DFT results

[transition-state theory on ωB97M-V//r²SCAN+rVV10] amorphous SiO2 film surface with an areal OH density of 4.1/nm², reaction O-[C4H12NSi]* + HfCp(OMe)3 → O-Hf(C5H5)(OMe)2* + [C4H12NSi]OMe (HfCp(OMe)3 = (cyclopentadienyl)trimethoxohafnium) at a full inhibitor layer of bis(dimethylamino)dimethylsilane (bound by SiMe2(NMe2)2 + H* → SiC4H12N* + C2H7N; 2.1 per nm²), less one molecule per cell,, 1.45 nm² cell, gas at 10 Pa (remark: not checked against measurements; from a constrained structure, not a true saddle; one patch of a glass that a learned potential made; the reference layer relaxed to a lower form; the slab has a lower form; with estimated vibrations): log10 of the rate constant of the reaction from the adsorbed state in s⁻¹ (250 °C) = -3.8
[transition-state theory on optB88-vdW//r²SCAN+rVV10] bare (0001) face of ruthenium, reaction [C5H14NSi]* + Hf(NEtMe)4 → NEtMe* + [C5H14NSi]Hf(NEtMe)3* (Hf(NEtMe)4 = tetrakis(ethylmethylamido)hafnium) at a full inhibitor layer of (dimethylamino)trimethylsilane (bound by SiMe3(NMe2) → SiC5H14N* + ½ H2; 1.9 per nm²), 1.57 nm² cell, gas at 10 Pa (remark: not checked against measurements; from a constrained structure, not a true saddle; with estimated vibrations): log10 of the rate constant of the reaction from the adsorbed state in s⁻¹ (250 °C) = -15.2
[transition-state theory on HSE06-D3(BJ)//r²SCAN+rVV10] amorphous Si3N4 with 4.3 F and 4.3 NH per nm², reaction F* + MoCl5 → Cl* + MoFCl4, 1.16 nm² cell, gas at 10 Pa (remark: r2SCAN+rVV10 missed its lab check on sticking probabilities; a lower path may exist; its edge-sharing tetrahedra may be unusually reactive; one patch of a glass that a learned potential made; the slab has a lower form; with estimated vibrations): log10 of the rate constant of the reaction from the adsorbed state in s⁻¹ (250 °C) = -1.3
[transition-state theory on optB88-vdW//r²SCAN+rVV10] bare (110) face of tungsten, reaction MoCl5 → MoCl4* + Cl* at a full inhibitor layer of aniline (bound by aniline → C6H6N* + ½ H2; 2.0 per nm²), less one molecule per cell,, 1.48 nm² cell, gas at 10 Pa (remark: not checked against measurements; with estimated vibrations): log10 of the rate constant of the reaction from the adsorbed state in s⁻¹ (400 °C) = 11.5
[transition-state theory on rev-vdW-DF2//r²SCAN+rVV10] clean TiN(100), reaction [C5H4N]* + Ru(dmbd)(CO)3 → [C5H4N]Ru(dmbd)(CO)2* + CO (Ru(dmbd)(CO)3 = tricarbonyl(2,3-dimethylbutadiene)ruthenium) at a full inhibitor layer of pyridine (bound by pyridine → C5H4N* + ½ H2; 4.5 per nm²), 1.78 nm² cell, gas at 10 Pa (remark: not checked against measurements; a structure isn't fully relaxed; from a constrained structure, not a true saddle; its electronic state is in doubt; with estimated vibrations): log10 of the rate constant of the reaction from the adsorbed state in s⁻¹ (250 °C) = -48.9
[transition-state theory on optB88-vdW//r²SCAN+rVV10] NH2/OH/NH-terminated amorphous Si2N2O (1.7, 3.4 and 3.4 groups/nm², respectively), reaction N-H* + Si3H8 → N-SiH(SiH3)2* + H2, 1.18 nm² cell, gas at 10 Pa (remark: r2SCAN+rVV10 missed its lab check on sticking probabilities; its edge-sharing tetrahedra may be unusually reactive; one patch of a glass that a learned potential made; the slab has a lower form; with estimated vibrations): log10 of the rate constant of the reaction from the adsorbed state in s⁻¹ (250 °C) = -3.9
[transition-state theory on ωB97M-V//r²SCAN+rVV10] Si(100)-(2×1), with one H on each dimer atom, reaction SnCl4 → SnCl3* + Cl* (opening one of the surface's Si-Si bonds), 1.18 nm² cell, gas at 10 Pa (remark: r2SCAN+rVV10 missed its lab check on sticking probabilities; other bonds change too; with estimated vibrations): log10 of the rate constant of the reaction from the adsorbed state in s⁻¹ (250 °C) = -1.7
[transition-state theory on rev-vdW-DF2//r²SCAN+rVV10] amorphous HfO2 film surface with an areal OH density of 6.7/nm², reaction O-H* + HfCp(NMe2)3 → O-Hf(C5H5)(NMe2)2* + HNMe2 (HfCp(NMe2)3 = (cyclopentadienyl)tris(dimethylamido)hafnium), 1.19 nm² cell, gas at 10 Pa (remark: this method missed its lab check on sticking probabilities; a lower path may exist; includes a rearrangement of the surface; one patch of a glass that a learned potential made): log10 of the rate constant of the reaction from the adsorbed state in s⁻¹ (250 °C) = 12.9
[transition-state theory on HSE06-D3(BJ)//r²SCAN+rVV10] amorphous TiO2 film surface with an areal OH density of 4.1/nm², reaction O-H* + MoO2Cl2 → O-MoOCl2(OH)*, 1.46 nm² cell, gas at 10 Pa (remark: r2SCAN+rVV10 missed its lab check on sticking probabilities; a lower path may exist; one patch of a glass that a learned potential made; with estimated vibrations): log10 of the rate constant of the reaction from the adsorbed state in s⁻¹ (250 °C) = 1.3
[transition-state theory on rev-vdW-DF2//r²SCAN+rVV10] monoclinic ZrO2(-111), hydroxylated (4.5 bridging OH per nm²), reaction Hf(OtBu)4 → Hf(OtBu)3* + OtBu* (Hf(OtBu)4 = tetrakis(tert-butoxo)hafnium), 1.33 nm² cell, gas at 10 Pa (remark: this method missed its lab check on sticking probabilities; a lower path may exist; crowded by its periodic images; includes a rearrangement of the surface; the saddle may be that of another motion; with estimated vibrations): log10 of the rate constant of the reaction from the adsorbed state in s⁻¹ (250 °C) = 3.8
[transition-state theory on rev-vdW-DF2//r²SCAN+rVV10] bare (110) face of molybdenum, reaction Mo(MeCp)(CO)2(NO) → Mo(MeCp)(CO)2* + NO* (Mo(MeCp)(CO)2(NO) = dicarbonyl(methylcyclopentadienyl)(nitrosyl)molybdenum), 1.12 nm² cell, gas at 10 Pa (remark: this method missed its lab check on sticking probabilities; the adsorbed molecule has a nearly broken bond; with estimated vibrations): log10 of the rate constant of the reaction from the adsorbed state in s⁻¹ (250 °C) = -3.1
[transition-state theory on HSE06-D3(BJ)//r²SCAN+rVV10] amorphous MoO3 slab with a surface OH density of 4.1 per nm², modeling the native oxide on molybdenum, reaction Mo(NtBu)2(NMe2)2 → Mo(NtBu)2(NMe2)* + NMe2* (Mo(NtBu)2(NMe2)2 = bis(tert-butylimido)bis(dimethylamido)molybdenum), 1.46 nm² cell, gas at 10 Pa (remark: r2SCAN+rVV10 missed its lab check on sticking probabilities; an electron probably moves on adsorption; from a constrained structure, not a true saddle; one patch of a glass that a learned potential made; the adsorbed molecule is an ion; with estimated vibrations): log10 of the rate constant of the reaction from the adsorbed state in s⁻¹ (250 °C) = -1.6
[transition-state theory on HSE06-D3(BJ)//r²SCAN+rVV10] amorphous Al2O3 film surface with an areal OH density of 7.2/nm², reaction Ru(tmm)(CO)3 → Ru(tmm)(CO)2* + CO (Ru(tmm)(CO)3 = tricarbonyl(trimethylenemethane)ruthenium) at a full inhibitor layer of bis(dimethylamino)dimethylsilane (bound by SiMe2(NMe2)2 + H* → SiC4H12N* + C2H7N; 1.8 per nm²), 1.11 nm² cell, gas at 10 Pa (remark: not checked against measurements; from a constrained structure, not a true saddle; one patch of a glass that a learned potential made; the slab has a lower form; with estimated vibrations): log10 of the rate constant of the reaction from the adsorbed state in s⁻¹ (250 °C) = -11.6
[transition-state theory on optB88-vdW//r²SCAN+rVV10] Co native oxide surface model: wurtzite CoO(0001), 5.7 OH/nm², all bridging, reaction [C5H7O2]* + MoCl5 → Cl* + [C5H7O2]MoCl4* at a full inhibitor layer of acetylacetone (enol) (bound by Hacac + OH* → C5H7O2* + H2O; 2.8 per nm²), 1.40 nm² cell, gas at 10 Pa (remark: not checked against measurements; from a constrained structure, not a true saddle; its electronic state is in doubt; this method nearly closes the oxide's gap; with estimated vibrations): log10 of the rate constant of the reaction from the adsorbed state in s⁻¹ (400 °C) = -6.4
[transition-state theory on optB88-vdW//r²SCAN+rVV10] amorphous Ta2O5 film surface with an areal OH density of 4.7/nm², reaction [C5H7O2]* + MoCl5 → Cl* + [C5H7O2]MoCl4* at a full inhibitor layer of acetylacetone (enol) (bound by Hacac + OH* → C5H7O2* + H2O; 3.1 per nm²), less one molecule per cell,, 1.27 nm² cell, gas at 10 Pa (remark: not checked against measurements; one patch of a glass that a learned potential made; the slab has a lower form; with estimated vibrations): log10 of the rate constant of the reaction from the adsorbed state in s⁻¹ (400 °C) = 2.2
[transition-state theory on rev-vdW-DF2//r²SCAN+rVV10] Cu native-oxide surrogate, Cu2O(100) with 5.6 bridging OH per square nanometer, reaction O-[C6H11]* + HfCl4 → O-HfCl3* + [C6H11]Cl at a full inhibitor layer of 3-hexyne (bound by hexyne + H* → C6H11*; 2.8 per nm²), less one molecule per cell,, 1.43 nm² cell, gas at 10 Pa (remark: not checked against measurements; a higher saddle may lie on the way; a surface atom is drawn up, over an unknown barrier; an unconfirmed saddle; other bonds change too; with estimated vibrations): log10 of the rate constant of the reaction from the adsorbed state in s⁻¹ (250 °C) = -18.5